Simulation summary

Formula & Space group & Method & Result \\
\hline
cubic SrMgTi2O6 & Fm-3m & PBEsol & shear modulus (VRH average) 106.7 GPa; E_Hill 269.5 GPa; highest Gamma-point phonon wavenumber of the calculated cell 877.8 cm^-1; ν (Hill average) 0.263; polycrystalline longitudinal elastic wave velocity v_l 8.669 km s⁻¹; aggregate shear-wave velocity V_S 4.916 km s⁻¹ \\
monoclinic ZnHg3Se2STe & Pm & PBEsol & shear modulus (VRH average) 15.72 GPa; E_Hill 42.82 GPa; highest Gamma-point phonon wavenumber of the calculated cell 282.3 cm^-1; formation energy referenced to the Pm phases of Hg4Se2STe and Zn4Se2STe 6.345 meV per atom; ν (Hill average) 0.362; polycrystalline longitudinal elastic wave velocity v_l 3.130 km s⁻¹ \\